Crystal & Symmetry & Theory & Result \\
\hline
Mg-In-Bi compound Mg₂InBi₂ & P4/mbm & r2SCAN+rVV10 & Bi 6p-band center vs. E_F (occupied states) -2.78 eV \\
LaFe2P2 & I4/mmm & r2SCAN meta-GGA & P 3p-band center vs. E_F (occupied states) -4.23 eV \\